Relaxed structures from a DFT study of an O vacancy near the interface of orthorhombic Hf0.5Zr0.5O2(100) on amorphous Al2O3

They can include metastable forms and reference structures, such as a clean host or a free molecule. Learned potentials proposed many of the starting structures, and made any amorphous part.

A reaction's end (Al54HHf25O180Zr25, charge +1), relaxed in r2SCAN:
285
Lattice="11.3069 0 0 0.0483 11.343 0 0 0 24.4208" pbc="T T T"
O 6.201 1.595 0.097
O 7.104 3.975 0.072
O 8.614 6.137 0.148
O 3.616 8.191 0.104
O 7.504 8.714 0.106
O 4.485 10.774 0.084
O 1.391 3.418 0.17
O 4.686 4.488 0.222
O 10.071 10.095 0.366
O 8.945 2.183 0.456
O 11.121 6.463 0.506
O 1.809 10.995 0.514
Zr 6.418 11.096 0.94
Zr 4.138 6.394 1.05
Zr 1.911 1.655 1.14
Zr 8.864 4.274 1.145
Zr 11.095 8.336 1.222
Hf 1.071 5.079 1.414
Hf 9.865 0.629 1.536
Hf 5.539 3.046 1.46
Hf 7.541 7.231 1.499
Hf 3.247 9.739 1.457
O 3.787 1.825 1.801
O 8.168 10.954 1.956
O 10.651 4.032 2.056
O 1.546 8.598 2.056
O 5.925 6.183 2.23
O 9.439 7.932 2.409
O 0.408 1.144 2.488
O 2.794 5.644 2.522
O 5.086 10.216 2.464
O 7.311 3.417 2.567
O 6.064 1.22 2.701
O 3.863 8.005 2.731
O 1.629 3.402 2.783
O 8.368 5.684 2.787
O 10.578 10.279 2.839
O 0.37 6.405 3.095
O 7.095 8.55 3.106
O 2.641 10.948 3.113
O 9.387 1.768 3.203
O 4.875 3.945 3.217
Zr 4.351 0.644 3.72
Zr 8.809 9.668 3.703
Zr 11.144 2.898 3.777
Zr 2.114 7.431 3.784
Zr 6.591 5.135 3.861
Hf 7.554 1.852 4.071
Hf 3.07 4.09 4.11
Hf 9.878 6.38 4.07
Hf 5.328 8.657 4.086
Hf 0.803 10.904 4.086
O 3.172 2.026 4.622
O 0.943 8.866 4.637
O 7.712 11.122 4.618
O 9.995 4.346 4.653
O 5.447 6.619 4.71
O 0.148 1.281 5.125
O 2.411 5.828 5.129
O 9.214 8.102 5.088
O 4.689 10.393 5.119
O 6.935 3.54 5.196
O 5.798 1.313 5.37
O 1.306 3.555 5.406
O 8.086 5.842 5.387
O 3.555 8.129 5.387
O 10.36 10.376 5.413
O 8.844 2.029 5.823
O 4.345 4.295 5.846
O 11.127 6.568 5.809
O 6.622 8.853 5.811
O 2.09 11.08 5.834
Zr 1.957 1.79 6.402
Zr 8.747 4.091 6.412
Zr 4.226 6.368 6.412
Zr 11.013 8.634 6.389
Zr 6.508 10.908 6.384
Hf 9.985 0.62 6.707
Hf 5.5 2.883 6.746
Hf 0.963 5.147 6.721
Hf 7.761 7.428 6.719
Hf 3.259 9.697 6.742
O 3.794 1.718 7.296
O 10.585 3.978 7.296
O 6.073 6.276 7.295
O 1.545 8.573 7.29
O 8.325 10.82 7.296
O 0.458 1.11 7.736
O 2.731 5.655 7.718
O 7.268 3.41 7.782
O 9.526 7.952 7.763
O 5.051 10.2 7.801
O 6.156 1.151 8.029
O 8.454 5.671 7.996
O 3.912 7.941 8.028
O 10.667 10.198 8.007
O 1.621 3.388 8.053
O 9.405 1.753 8.481
O 4.902 4.002 8.501
O 0.373 6.283 8.455
O 7.171 8.518 8.479
O 2.689 10.809 8.502
Zr 4.397 0.584 9.038
Zr 11.116 2.86 9.042
Zr 6.632 5.163 9.032
Zr 2.12 7.377 9.018
Zr 8.871 9.716 9.055
Hf 0.824 10.82 9.287
Hf 7.609 1.847 9.408
Hf 3.097 4.025 9.364
Hf 9.882 6.397 9.354
Hf 5.387 8.589 9.416
O 3.211 1.984 9.93
O 0.932 8.808 9.914
O 10.066 4.359 9.993
O 5.446 6.566 9.96
O 7.707 11.152 9.959
O 0.191 1.189 10.311
O 2.446 5.734 10.252
O 6.999 3.569 10.377
O 9.28 8.118 10.417
O 4.735 10.34 10.52
O 8.065 5.875 10.553
O 10.313 10.432 10.613
O 5.747 1.346 10.706
O 1.309 3.483 10.721
O 3.528 8.061 10.685
O 6.72 8.867 11.075
O 8.888 2.006 11.162
O 11.117 6.602 11.185
O 2.093 10.914 11.184
O 4.375 4.262 11.256
Zr 1.897 1.566 11.512
Zr 8.647 4.141 11.634
Zr 11.051 8.748 11.641
Zr 4.132 6.303 11.687
Zr 6.541 10.879 11.692
Hf 0.807 5.051 11.899
Hf 7.864 7.412 11.969
Hf 3.364 9.569 12.088
Hf 10.041 0.612 12.158
Hf 5.369 2.752 12.193
O 3.454 1.94 12.742
O 10.457 4.1 12.678
O 2.357 5.939 12.736
O 8.46 10.68 12.683
O 1.501 8.541 12.79
O 0.431 1.622 12.938
O 7.128 3.388 12.995
O 8.326 5.706 13.064
O 9.681 8.07 13.137
O 11.101 10.348 13.121
O 6.142 0.923 13.208
O 5.205 9.82 13.212
O 3.828 7.72 13.395
Al 5.631 8.025 13.721
O 7.4 8.286 13.816
O 9.471 1.907 13.899
O 1.388 3.87 13.885
O 2.867 10.444 13.898
Al 10.999 2.948 13.954
Al 2.102 7.169 14.042
O 4.409 3.774 14.112
Al 8.715 9.523 14.06
Al 2.889 2.858 14.155
Al 1.194 9.924 14.195
Al 7.962 2.656 14.345
O 0.318 6.356 14.476
Al 7.834 5.614 14.71
Al 10.202 7.365 14.747
Al 6.404 0.32 14.837
O 6.057 5.846 15.04
Al 4.194 9.956 15.023
Al 4.412 5.082 15.221
O 2.764 5.818 15.343
O 1.597 8.427 15.289
O 7.787 10.536 15.251
O 8.238 4.055 15.398
Al 0.989 4.943 15.401
O 10.052 9.05 15.407
O 7.014 1.796 15.493
O 2.326 2.114 15.548
O 5.269 8.469 15.452
O 10.871 3.807 15.616
O 0.773 10.986 15.633
O 8.923 6.598 15.721
O 5.063 11.321 15.8
H 6.22 6.151 16.038
Al 1.611 0.933 16.518
O 3.243 9.941 16.54
Al 11.025 9.972 16.592
Al 9.443 3.905 16.707
Al 8.216 10.285 16.949
O 4.391 4.839 16.976
Al 6.088 8.211 17.005
Al 2.218 8.641 16.955
Al 7.337 1.969 17.187
O 1.169 5.243 17.225
O 7.835 8.603 17.318
O 9.08 2.28 17.35
O 6.541 6.446 17.366
O 9.807 10.865 17.447
Al 2.907 5.671 17.514
Al 4.322 11.043 17.494
O 7.274 0.268 17.724
Al 8.592 6.885 17.662
O 2.77 0.667 17.845
O 0.423 1.376 17.772
O 3.117 7.39 17.768
O 0.734 9.185 17.814
O 6.435 3.207 17.868
O 5.332 9.463 17.929
Al 5.869 4.804 17.957
O 8.995 5.078 17.964
O 10.338 7.175 18.235
Al 10.075 1.125 18.324
Al 0.218 5.876 18.591
O 5.049 0.337 19.003
Al 1.623 1.117 19.17
O 3.119 5.37 19.323
Al 0.046 8.361 19.301
Al 6.879 0.134 19.439
O 1.222 7.023 19.475
Al 5.003 9.245 19.621
O 1.681 2.879 19.737
O 5.847 4.939 19.699
O 7.969 6.809 19.67
O 10.216 2.165 19.813
O 10.851 4.772 19.777
Al 3.062 7.266 19.778
O 3.225 9.222 19.843
O 8.837 0.225 19.904
O 5.008 7.5 19.851
Al 9.038 5.151 19.95
O 0.513 11.201 19.965
O 9.816 8.919 20.119
O 4.454 2.848 20.345
O 8.106 3.726 20.308
Al 3.059 3.9 20.26
O 6.434 10.045 20.342
Al 4.415 1.095 20.449
O 6.833 1.636 20.361
Al 0.101 3.248 20.429
Al 6.306 6.469 20.351
O 2.738 0.569 20.504
Al 6.276 3.378 20.519
Al 8.614 2.014 20.631
Al 2.048 10.262 20.744
Al 10.25 10.602 20.654
O 0.813 8.96 20.964
Al 8.9 7.719 21.135
O 9.3 6.014 21.552
O 3.032 7.195 21.795
O 2.525 4.319 21.944
O 4.989 0.307 21.955
O 7.73 8.717 22.029
O 0.234 2.793 22.132
O 6.414 6.262 22.081
Al 6.316 10.32 22.099
O 6.25 3.514 22.312
O 8.753 2.071 22.392
O 0.459 6.364 22.427
Al 0.268 8.124 22.403
O 2.772 10.119 22.413
O 10.277 10.592 22.4
O 5.288 8.909 22.533
Al 2.122 5.924 22.643
Al 3.585 8.576 22.801
Al 1.807 3.004 22.928
O 9.861 8.006 22.885
Al 3.638 0.154 23.112
Al 6.578 7.795 23.11
Al 10.048 6.017 23.287
O 2.74 1.619 23.391
Al 7.333 2.486 23.437
Al 10.194 2.485 23.409
Al 6.05 4.982 23.416
Al 8.839 9.602 23.401
O 7.435 10.894 23.366
O 10.023 4.239 23.765
O 0.811 8.953 23.82
Al 0.244 10.696 23.814
O 11.14 1.114 24.23
O 5.915 6.696 24.333
O 2.408 5.853 24.371

A reaction's end (Al54HHf25O180Zr25, charge +1), relaxed in r2SCAN:
285
Lattice="11.3069 0 0 0.0483 11.343 0 0 0 24.4208" pbc="T T T"
O 7.114 3.948 0.015
O 6.197 1.584 0.075
O 3.619 8.177 0.109
O 7.507 8.705 0.123
O 4.488 10.772 0.085
O 1.389 3.4 0.155
O 4.697 4.477 0.222
O 8.621 6.116 0.157
O 10.08 10.078 0.378
O 9.006 2.169 0.508
O 11.131 6.447 0.517
O 1.815 10.975 0.524
Zr 6.434 11.079 0.919
Zr 4.143 6.38 1.047
Zr 1.917 1.639 1.122
Zr 8.867 4.241 1.134
Zr 11.107 8.321 1.225
Hf 5.544 3.029 1.446
Hf 1.079 5.061 1.407
Hf 9.884 0.61 1.539
Hf 7.551 7.21 1.499
Hf 3.258 9.727 1.454
O 3.793 1.811 1.797
O 8.175 10.942 1.967
O 10.656 4.037 2.067
O 1.556 8.588 2.067
O 5.929 6.173 2.233
O 9.448 7.913 2.416
O 0.423 1.129 2.49
O 7.313 3.402 2.545
O 2.801 5.632 2.526
O 5.1 10.2 2.462
O 6.074 1.207 2.694
O 3.872 7.992 2.74
O 1.641 3.388 2.777
O 8.374 5.664 2.792
O 10.594 10.254 2.854
O 0.384 6.399 3.105
O 7.107 8.531 3.116
O 2.657 10.931 3.122
O 9.405 1.752 3.218
O 4.883 3.93 3.212
Zr 4.362 0.632 3.71
Zr 8.814 9.655 3.699
Zr 11.155 2.887 3.768
Zr 2.124 7.42 3.785
Zr 6.597 5.123 3.854
Hf 7.565 1.835 4.056
Hf 3.08 4.08 4.103
Hf 9.887 6.37 4.061
Hf 5.338 8.647 4.085
Hf 0.818 10.892 4.086
O 3.187 2.016 4.625
O 7.727 11.111 4.628
O 10.01 4.338 4.651
O 5.459 6.608 4.715
O 0.968 8.857 4.657
O 0.166 1.271 5.127
O 2.428 5.817 5.14
O 9.232 8.093 5.096
O 4.702 10.383 5.122
O 6.952 3.523 5.177
O 5.81 1.301 5.371
O 1.321 3.548 5.406
O 8.094 5.835 5.385
O 3.574 8.116 5.406
O 10.377 10.366 5.426
O 8.858 2.019 5.821
O 4.365 4.291 5.843
O 11.139 6.559 5.817
O 6.639 8.848 5.816
O 2.107 11.073 5.84
Zr 1.967 1.783 6.396
Zr 8.769 4.081 6.389
Zr 4.247 6.355 6.417
Zr 11.032 8.626 6.394
Zr 6.521 10.899 6.383
Hf 9.998 0.615 6.703
Hf 5.515 2.875 6.734
Hf 0.985 5.144 6.716
Hf 7.785 7.426 6.712
Hf 3.274 9.691 6.745
O 3.802 1.733 7.307
O 10.603 3.979 7.286
O 6.093 6.282 7.302
O 1.564 8.56 7.314
O 8.339 10.818 7.313
O 0.467 1.108 7.737
O 2.751 5.647 7.74
O 7.281 3.409 7.756
O 9.545 7.949 7.775
O 5.064 10.192 7.805
O 6.165 1.15 8.037
O 8.49 5.668 7.981
O 10.686 10.191 8.021
O 1.622 3.383 8.058
O 3.93 7.929 8.063
O 9.414 1.75 8.478
O 4.922 4.007 8.497
O 0.403 6.285 8.466
O 7.195 8.517 8.481
O 2.704 10.82 8.497
Zr 4.403 0.595 9.039
Zr 11.1 2.88 9.045
Zr 6.696 5.136 8.999
Zr 2.134 7.384 9.036
Zr 8.885 9.72 9.059
Hf 3.105 4.004 9.335
Hf 0.837 10.861 9.281
Hf 7.625 1.835 9.416
Hf 9.914 6.383 9.352
Hf 5.412 8.592 9.417
O 3.21 1.991 9.943
O 10.037 4.361 9.959
O 5.507 6.543 9.982
O 1.008 8.85 9.952
O 7.718 11.144 9.986
O 0.197 1.22 10.311
O 7.064 3.58 10.334
O 2.456 5.715 10.291
O 9.36 8.122 10.436
O 8.1 5.9 10.55
O 4.76 10.332 10.493
O 10.337 10.446 10.621
O 5.758 1.333 10.729
O 3.571 8.042 10.736
O 1.314 3.528 10.751
O 6.779 8.839 11.056
O 2.123 10.994 11.149
O 8.909 2.01 11.154
O 4.413 4.195 11.239
O 11.197 6.62 11.201
Zr 1.865 1.64 11.537
Zr 4.223 6.196 11.568
Zr 8.649 4.153 11.658
Zr 11.108 8.771 11.656
Zr 6.534 10.823 11.711
Hf 0.939 5.128 11.962
Hf 7.991 7.445 11.951
Hf 3.322 9.642 12.026
Hf 10.016 0.619 12.163
Hf 5.336 2.668 12.257
O 10.497 4.179 12.613
O 8.469 10.67 12.699
O 3.413 1.944 12.799
O 2.535 6.099 12.809
O 1.593 8.544 12.83
O 0.381 1.642 12.948
O 7.094 3.35 12.959
O 8.231 5.718 13.075
O 5.105 9.684 13.144
O 11.152 10.362 13.099
O 6.076 0.84 13.232
O 9.745 8.078 13.159
O 7.418 8.259 13.75
O 1.403 3.904 13.825
Al 5.658 7.819 13.84
O 9.412 2.012 13.871
Al 10.955 3.01 13.9
O 2.854 10.504 13.867
O 4.449 3.76 14.138
Al 8.671 9.528 14.099
Al 2.901 2.914 14.198
Al 1.969 7.194 14.158
Al 1.202 10 14.221
Al 7.911 2.747 14.379
O 0.331 6.321 14.452
O 3.63 7.916 14.453
Al 7.7 5.784 14.766
O 5.927 6.085 14.752
Al 10.264 7.427 14.807
Al 6.37 0.337 14.894
Al 4.211 9.864 14.949
Al 4.494 5.134 15.197
O 7.774 10.581 15.263
O 8.11 4.172 15.41
Al 0.996 4.887 15.434
O 2.724 5.69 15.418
H 3.882 7.68 15.36
O 1.253 8.482 15.377
O 9.962 9.13 15.431
O 6.963 1.842 15.502
O 5.577 8.64 15.477
O 2.28 2.288 15.627
O 10.817 3.845 15.551
O 0.77 11.069 15.638
O 8.967 6.637 15.726
O 4.991 11.313 15.773
Al 1.626 1.003 16.511
O 3.246 9.816 16.473
Al 11.041 9.996 16.582
Al 9.393 3.999 16.65
Al 8.264 10.319 16.949
O 4.485 4.908 16.954
Al 6.223 8.186 17.023
Al 2.123 8.644 16.992
Al 7.327 1.997 17.2
O 9.079 2.341 17.249
O 1.128 5.187 17.252
O 6.707 6.468 17.397
O 7.929 8.659 17.397
O 9.847 10.95 17.442
Al 2.906 5.613 17.462
Al 4.31 10.945 17.454
O 7.313 0.297 17.737
Al 8.595 6.894 17.701
O 3.04 7.35 17.703
O 2.75 0.572 17.809
O 0.472 1.466 17.769
O 6.464 3.236 17.926
Al 5.973 4.883 17.906
O 0.697 9.24 17.875
O 5.335 9.397 17.919
O 9.024 5.083 17.989
Al 10.118 1.238 18.191
O 10.353 7.167 18.257
Al 0.207 5.844 18.62
O 5.043 0.279 18.963
Al 1.644 1.077 19.171
O 3.097 5.337 19.288
Al 0.038 8.346 19.331
Al 6.881 0.086 19.446
O 1.214 7.003 19.492
Al 4.976 9.218 19.601
O 5.852 4.963 19.665
O 7.984 6.807 19.72
O 10.155 2.102 19.771
O 1.663 2.831 19.756
O 10.842 4.73 19.808
Al 3.049 7.227 19.758
O 3.194 9.189 19.807
O 4.974 7.475 19.852
Al 9.032 5.125 19.981
O 0.519 11.204 19.991
O 8.725 0.151 20.058
Al 3.036 3.875 20.239
O 9.821 8.905 20.15
O 6.768 1.621 20.34
O 4.434 2.831 20.287
O 8.099 3.69 20.312
Al 6.3 6.474 20.345
O 6.397 10.001 20.341
Al 4.457 1.075 20.415
Al 0.062 3.178 20.411
Al 6.249 3.381 20.428
O 2.775 0.532 20.482
Al 8.562 1.955 20.638
Al 2.049 10.241 20.739
Al 10.229 10.605 20.663
O 0.821 8.942 20.98
Al 8.9 7.7 21.153
O 9.3 5.991 21.581
O 3.035 7.167 21.8
O 2.504 4.289 21.933
O 5.008 0.299 21.95
O 7.735 8.715 22.045
O 0.195 2.738 22.119
O 6.411 6.266 22.079
Al 6.326 10.292 22.091
O 6.183 3.528 22.25
O 8.705 2.06 22.408
O 0.46 6.349 22.441
Al 0.27 8.108 22.412
O 2.785 10.098 22.407
O 10.289 10.573 22.415
Al 2.122 5.896 22.64
O 5.29 8.896 22.554
Al 3.586 8.551 22.799
Al 1.776 2.969 22.904
O 9.864 7.99 22.906
Al 3.651 0.14 23.093
Al 6.581 7.787 23.119
Al 7.229 2.494 23.34
Al 10.056 5.995 23.294
O 2.727 1.593 23.378
Al 10.167 2.455 23.421
Al 6.043 4.981 23.391
Al 8.85 9.59 23.404
O 7.433 10.876 23.375
O 10.035 4.217 23.77
O 0.821 8.933 23.831
Al 0.252 10.676 23.812
O 11.154 1.091 24.227
O 5.923 6.681 24.337
O 2.418 5.832 24.37

A reaction's end (Al54HHf25O180Zr25, charge +1), relaxed in r2SCAN:
285
Lattice="11.3069 0 0 0.0483 11.343 0 0 0 24.4208" pbc="T T T"
O 7.116 3.96 0.029
O 6.208 1.59 0.083
O 3.62 8.185 0.104
O 7.499 8.72 0.122
O 4.493 10.775 0.089
O 1.392 3.413 0.164
O 4.697 4.482 0.22
O 8.62 6.132 0.152
O 10.078 10.091 0.37
O 9.001 2.182 0.495
O 11.132 6.461 0.513
O 1.821 10.988 0.518
Zr 6.435 11.085 0.929
Zr 4.143 6.387 1.045
Zr 1.918 1.651 1.131
Zr 8.869 4.258 1.137
Zr 11.103 8.334 1.222
Hf 5.547 3.037 1.449
Hf 1.076 5.074 1.409
Hf 9.881 0.622 1.537
Hf 7.549 7.222 1.498
Hf 3.258 9.732 1.455
O 3.795 1.818 1.802
O 8.178 10.951 1.966
O 10.655 4.042 2.069
O 1.556 8.591 2.058
O 5.934 6.173 2.228
O 9.447 7.923 2.411
O 0.42 1.136 2.489
O 2.8 5.637 2.518
O 5.099 10.207 2.466
O 7.317 3.408 2.551
O 6.074 1.212 2.698
O 3.874 7.996 2.731
O 1.639 3.393 2.781
O 8.376 5.673 2.793
O 10.594 10.262 2.845
O 0.381 6.4 3.104
O 7.106 8.539 3.114
O 2.654 10.936 3.12
O 9.402 1.757 3.217
O 4.884 3.936 3.213
Zr 4.362 0.637 3.714
Zr 8.818 9.66 3.701
Zr 11.153 2.892 3.774
Zr 2.123 7.424 3.781
Zr 6.599 5.126 3.856
Hf 7.565 1.839 4.064
Hf 3.08 4.081 4.104
Hf 9.887 6.369 4.068
Hf 5.337 8.65 4.083
Hf 0.815 10.896 4.086
O 3.186 2.017 4.628
O 0.954 8.86 4.644
O 7.721 11.112 4.626
O 10.011 4.34 4.665
O 5.456 6.611 4.707
O 0.161 1.274 5.129
O 2.423 5.817 5.124
O 9.227 8.094 5.093
O 4.7 10.385 5.124
O 6.949 3.526 5.184
O 5.808 1.301 5.374
O 1.318 3.546 5.41
O 8.095 5.834 5.392
O 3.563 8.122 5.385
O 10.367 10.372 5.419
O 8.853 2.019 5.83
O 4.361 4.286 5.844
O 11.137 6.563 5.818
O 6.633 8.844 5.82
O 2.101 11.073 5.84
Zr 1.967 1.781 6.402
Zr 8.755 4.08 6.41
Zr 4.236 6.358 6.404
Zr 11.023 8.63 6.387
Zr 6.519 10.899 6.386
Hf 9.998 0.616 6.709
Hf 5.51 2.871 6.741
Hf 0.971 5.137 6.716
Hf 7.776 7.42 6.718
Hf 3.277 9.692 6.737
O 3.799 1.717 7.315
O 10.591 3.974 7.313
O 6.086 6.27 7.29
O 1.558 8.565 7.291
O 8.336 10.816 7.311
O 0.467 1.106 7.741
O 2.735 5.649 7.707
O 7.271 3.403 7.769
O 9.541 7.946 7.773
O 5.063 10.191 7.807
O 6.164 1.14 8.042
O 8.471 5.661 8.002
O 3.928 7.932 8.017
O 10.683 10.195 8.013
O 1.625 3.376 8.06
O 9.411 1.746 8.496
O 4.911 3.988 8.502
O 0.392 6.27 8.47
O 7.189 8.507 8.491
O 2.703 10.8 8.506
Zr 6.644 5.155 9.02
Zr 2.132 7.382 8.996
Zr 4.407 0.572 9.052
Zr 11.117 2.857 9.055
Zr 8.886 9.718 9.056
Hf 0.841 10.822 9.29
Hf 7.615 1.828 9.423
Hf 3.109 3.984 9.352
Hf 9.9 6.387 9.354
Hf 5.4 8.567 9.411
O 5.427 6.539 9.945
O 0.941 8.806 9.912
O 3.215 1.965 9.96
O 10.09 4.365 10.034
O 7.705 11.127 9.987
O 2.51 5.725 10.237
O 0.208 1.185 10.314
O 7.041 3.574 10.346
O 9.314 8.121 10.432
O 4.757 10.315 10.524
O 8.07 5.895 10.557
O 10.32 10.436 10.625
O 5.752 1.337 10.731
O 1.317 3.482 10.735
O 3.523 8.054 10.663
O 6.72 8.811 11.093
O 8.893 1.996 11.178
O 11.122 6.605 11.196
O 2.125 10.906 11.196
O 4.394 4.231 11.261
Zr 1.884 1.549 11.544
Zr 4.047 6.245 11.621
Zr 11.095 8.758 11.648
Zr 8.608 4.148 11.659
Zr 6.528 10.841 11.72
Hf 0.74 5.015 11.917
Hf 7.961 7.437 11.954
Hf 3.397 9.537 12.104
Hf 10.018 0.603 12.181
Hf 5.322 2.703 12.247
H 5.969 6.847 12.357
O 10.409 4.108 12.715
O 2.307 5.915 12.711
O 8.454 10.652 12.709
O 3.417 1.949 12.795
O 1.547 8.52 12.788
O 0.386 1.633 12.944
O 7.094 3.358 12.98
O 8.247 5.716 13.085
O 9.682 8.075 13.133
O 11.143 10.341 13.107
O 6.089 0.88 13.226
O 5.204 9.747 13.219
O 3.893 7.603 13.348
O 7.375 8.238 13.806
O 9.426 1.936 13.936
O 1.351 3.87 13.91
Al 5.626 7.864 13.91
O 2.882 10.434 13.898
Al 10.961 2.95 13.987
Al 2.105 7.138 14.044
O 4.404 3.792 14.141
Al 8.671 9.5 14.094
Al 2.877 2.897 14.206
Al 1.212 9.916 14.206
Al 7.928 2.724 14.38
O 0.306 6.365 14.472
O 5.907 6.099 14.678
Al 7.669 5.747 14.756
Al 10.188 7.359 14.757
Al 6.392 0.332 14.865
Al 4.197 9.977 15.044
Al 4.465 5.189 15.174
O 2.754 5.827 15.322
O 1.621 8.419 15.277
O 7.754 10.528 15.266
O 8.097 4.146 15.425
Al 0.958 4.954 15.413
O 10.041 9.058 15.392
O 6.99 1.818 15.502
O 5.226 8.519 15.511
O 2.293 2.119 15.568
O 10.803 3.853 15.616
O 0.768 10.979 15.632
O 8.905 6.621 15.722
O 5 0.003 15.823
Al 1.618 0.914 16.533
O 3.214 9.969 16.547
Al 10.999 9.984 16.591
Al 9.367 3.964 16.69
O 4.443 4.906 16.927
Al 6.086 8.147 17.024
Al 2.208 8.649 16.955
Al 8.182 10.297 16.971
Al 7.308 1.988 17.202
O 1.176 5.246 17.219
O 9.054 2.313 17.322
O 7.829 8.622 17.33
O 6.635 6.446 17.378
O 9.782 10.891 17.434
Al 2.929 5.675 17.483
Al 4.316 11.031 17.515
O 7.255 0.29 17.738
Al 8.546 6.888 17.67
O 0.418 1.363 17.773
O 3.11 7.397 17.76
O 0.711 9.184 17.802
O 2.772 0.676 17.869
O 6.415 3.214 17.917
Al 5.925 4.859 17.903
O 5.333 9.446 17.926
O 8.976 5.087 17.989
O 10.325 7.169 18.239
Al 10.06 1.161 18.289
Al 0.216 5.875 18.587
O 5.039 0.3 19.034
Al 1.614 1.115 19.184
O 3.114 5.367 19.297
Al 11.34 8.356 19.297
Al 6.879 0.129 19.459
O 1.218 7.026 19.469
Al 5 9.258 19.618
O 1.666 2.876 19.734
O 5.841 4.962 19.665
O 7.971 6.825 19.703
O 10.198 2.165 19.799
O 10.848 4.774 19.778
Al 3.06 7.267 19.76
O 3.216 9.229 19.838
O 8.816 0.222 19.925
O 4.996 7.511 19.852
Al 9.034 5.158 19.954
O 0.512 11.199 19.977
O 9.813 8.921 20.126
Al 3.05 3.9 20.238
O 4.441 2.845 20.314
O 8.101 3.73 20.311
Al 6.297 6.476 20.34
O 6.821 1.64 20.365
Al 0.086 3.246 20.424
Al 6.26 3.39 20.45
O 6.443 10.032 20.352
O 2.728 0.574 20.526
Al 4.407 1.095 20.459
Al 8.601 2.017 20.634
Al 2.042 10.259 20.748
Al 10.242 10.605 20.654
O 0.811 8.954 20.966
Al 8.896 7.715 21.139
O 9.304 6.011 21.564
O 3.032 7.188 21.793
O 2.519 4.309 21.932
O 4.992 0.308 21.963
O 7.737 8.717 22.047
O 0.219 2.781 22.127
O 6.405 6.269 22.075
Al 6.318 10.314 22.103
O 6.206 3.528 22.267
O 8.731 2.075 22.403
O 0.462 6.358 22.433
Al 0.271 8.117 22.404
O 2.774 10.111 22.417
O 10.273 10.589 22.404
O 5.288 8.909 22.543
Al 2.126 5.914 22.637
Al 3.585 8.567 22.797
Al 1.798 2.994 22.916
O 9.867 8.002 22.898
Al 3.638 0.147 23.115
Al 6.578 7.794 23.112
Al 10.054 6.013 23.288
O 2.74 1.616 23.393
Al 7.263 2.497 23.363
Al 10.186 2.477 23.418
Al 6.047 4.986 23.396
Al 8.846 9.597 23.402
O 7.438 10.891 23.37
O 10.035 4.236 23.769
O 0.817 8.948 23.821
Al 0.25 10.689 23.808
O 11.157 1.103 24.222
O 5.922 6.69 24.333
O 2.418 5.844 24.366
